Calculations on interstitial hydrogen paired with beryllium substituting for silicon in 4H-carborundum [P6_3mc] (4H polytype, charge -1, on the Si site with 4 C at 1.89 to 1.90 Å, atom: Be with 1 H at 1.57 Å and 3 C at 1.79 to 1.80 Å, part of the defect) with r2SCAN ΔSCF (remark: such values missed their lab check, which had only other elements; functionals differ on Be's initial-state shifts) yield an initial-state part of the Be 1s shift (relative to Be on Si's site at charge -2) of 0.75 eV and a final-state (screening) part of the Be 1s shift (relative to Be on Si's site at charge -2) of 0.22 eV. Calculations on chlorine substituting for oxygen paired with beryllium substituting for gallium in monoclinic gallium sesquioxide (charge +2, on the O site with 3 Ga at 1.84 to 1.94 Å and the Ga site with 4 O at 1.84 to 1.87 Å, atom: Be with 3 O at 1.57 to 1.62 Å and 1 Cl at 2.31 Å, part of the defect) with r2SCAN ΔSCF (remark: such values missed their lab check, which had only other elements; the ground state's spin is unsure; functionals differ on Be's initial-state shifts) yield an initial-state part of the Be 1s shift (relative to Be on Ga's site at charge -1) of 1.19 eV and a final-state (screening) part of the Be 1s shift (relative to Be on Ga's site at charge -1) of 0.07 eV.